reaction Me-amd* → CH3CNCH3* + CH3N* on Al/Cu-terminated θ-CuAl2(101), Me-amd: N,N'-dimethylacetamidinate / RPBE//rev-vdW-DF2 / E$_a$ from the adsorbed reactant: 1.37 eV
the reaction Si(CH3)2* → SiCH3* + CH3* on Pt(111) / r2SCAN+rVV10//rev-vdW-DF2 (remark: the same calculation in rev-vdW-DF2 missed its lab check) / E$_a$ from the adsorbed reactant: 0.28 eV
reaction Rh(acac)(cod)* → Rh(cod)* + acac* on Rh(111) precovered with 15.9 Zn per nm², 1.57 nm² cell, acac: acetylacetonate, cod: 1,5-cyclooctadiene / rev-vdW-DF2 (remark: this method missed its lab check on clean surfaces' barriers) / E$_a$ from the adsorbed reactant: 0.29 eV / E$_{TS}$ relative to the gas-phase reactant: -0.54 eV
the reaction Mo(PF3)6* → Mo(PF3)5* + PF3* on Mo/Si-terminated tetragonal MoSi2(110) / r2SCAN+rVV10//rev-vdW-DF2 (remark: the same calculation in rev-vdW-DF2 missed its lab check; only an estimate, as no saddle converged) / E$_a$ from the adsorbed reactant: 1.41 eV / E$_{TS}$ relative to the gas-phase reactant: 0.64 eV
SiH$_3$Cl(ads) → SiH$_2$Cl(ads) + H(ads) on acac-precovered (2.6 nm⁻²) Co/Si-terminated CoSi(100), 1.56 nm² cell, acac: acetylacetonate / rev-vdW-DF2 (remark: this method missed its lab check on clean surfaces' barriers; the barrier may be too high, as the path starts above the reactants' lowest state) / E$_a$ from the adsorbed reactant: 0.40 eV / reverse reaction barrier with respect to separately adsorbed products: 0.86 eV / E$_{TS}$ relative to the gas-phase reactant: -0.09 eV
*CHCC → *CCC + *H on the Al/Ru-terminated RuAl(110) facet / rev-vdW-DF2 (remark: this method missed its lab check) / E$_a$ from the adsorbed reactant: 0.91 eV
reaction cyclo[C(CHC)CCHCHCH]* → cyclo[CCCHCHCH]* + CHC* on Al-terminated Ni2Al3(10-11) / rev-vdW-DF2 (remark: this method missed its lab check) / E$_a$ from the adsorbed reactant: 1.63 eV
CH$_3$OH* → CH$_3$O* + H* on Ru(0001) at a DMBD precoverage of 1.3 nm⁻², 1.59 nm² cell, dmbd: 2,3-dimethylbutadiene / r2SCAN+rVV10//rev-vdW-DF2 (remark: the same calculation in rev-vdW-DF2 missed its lab check on clean surfaces' barriers) / E$_a$ from the adsorbed reactant: 0.61 eV / reverse reaction barrier with respect to separately adsorbed products: 1.32 eV
reaction TiCpCl3* → TiCpCl2* + Cl* on Al-terminated γ-TiAl(110) precovered with 5.8 C2H5 per nm², 1.37 nm² cell / r2SCAN+rVV10//rev-vdW-DF2 (remark: the same calculation in rev-vdW-DF2 missed its lab check on clean surfaces' barriers; the surface itself rearranges; the energy of spin polarization is rev-vdW-DF2's; the layer rearranges into a higher form than its reference, and a lower one may exist; may include a further rebuilding of the surface; a lower path, on which other bonds change too, may exist; the slab's lower magnetic state isn't used) / E$_a$ from the adsorbed reactant: 1.85 eV / E$_{TS}$ relative to the gas-phase reactant: 1.25 eV
reaction Co(EtCp)2* → Co(cyclo[C(CHCH3)CHCHCHCH])(EtCp)* + H* on Si-terminated CoSi2(111) precovered with 2.7 N(CH3)2 per nm², 1.49 nm² cell / optB88-vdW//rev-vdW-DF2 (remark: the same calculation in rev-vdW-DF2 missed its lab check on clean surfaces' barriers) / E$_a$ from the adsorbed reactant: 1.29 eV / E$_{TS}$ relative to the gas-phase reactant: -0.36 eV / coverage-induced shift of the transition-state energy from its clean-surface value, both relative to the gas phase: 0.21 eV
the reaction MoBr4* → MoBr3* + Br* on Mo(110) precovered with 7.1 CH3 per nm², 1.12 nm² cell / RPBE//rev-vdW-DF2 (remark: the reactant is unbound in this method, so this means little) / E$_a$ from the adsorbed reactant: 0.36 eV
formation of Ti(CH$_3$)Cl* and an adsorbed chlorine atom from Ti(CH$_3$)Cl$_2$* on silicon-terminated C49-type TiSi$_2$(021) (Miller indices for a < c < b) / r2SCAN+rVV10//rev-vdW-DF2 (remark: the same calculation in rev-vdW-DF2 missed its lab check; the surface itself rearranges; the saddle has no imaginary mode on a rigid slab; the barrier may be far too high, as the path may not begin at the reactant's lowest pose; the saddle is mainly another motion than the bond's breaking) / E$_a$ from the adsorbed reactant: 0.69 eV
elementary step *HCOOH → *COOH + *H on Ir(111) in the presence of 1.9 adsorbed MeCp per nm², 1.61 nm² cell / RPBE//rev-vdW-DF2 (remark: the reactant is unbound in this method, so this means little) / E$_a$ from the adsorbed reactant: 0.57 eV
reaction Hf(MeCp)2(NH2)* → Hf(MeCp)(NH2)* + (MeCp)* on Hf/N-terminated HfN(100) / r2SCAN+rVV10//rev-vdW-DF2 (remark: the same calculation in rev-vdW-DF2 missed its lab check; only an estimate, as no saddle converged) / E$_a$ from the adsorbed reactant: 0.19 eV
surface step RhCl(CO)$_2$(ads) → RhCl(CO)(ads) + CO(ads) on Al/Rh-terminated RhAl(110) with a preadsorbed CH$_3$CH(CH$_2$)CH$_3$ coverage of 3.0 nm⁻², 1.01 nm² cell / optB88-vdW//rev-vdW-DF2 (remark: the same calculation in rev-vdW-DF2 missed its lab check on clean surfaces' barriers) / E$_a$ from the adsorbed reactant: 0.31 eV / E$_{TS}$ relative to the gas-phase reactant: -2.85 eV / coverage-induced shift of the transition-state energy from its clean-surface value, both relative to the gas phase: 0.26 eV
loss of one H atom from adsorbed CH$_3$NC(CH$_3$)NCH$_2$ to the surface, forming CH$_3$NC(CH$_3$)NCH* and H*, on Al-terminated NiAl(100) / r2SCAN+rVV10//rev-vdW-DF2 (remark: the same calculation in rev-vdW-DF2 missed its lab check) / E$_a$ from the adsorbed reactant: 1.15 eV / E$_{TS}$ relative to the gas-phase reactant: -3.42 eV